Crystal	Symmetry	Method	Energy of formation [eV per atom]
tungsten vanadium oxide WVO<sub>4</sub>	Pmn2<sub>1</sub>, orthorhombic	DFT-r2SCAN	-2.39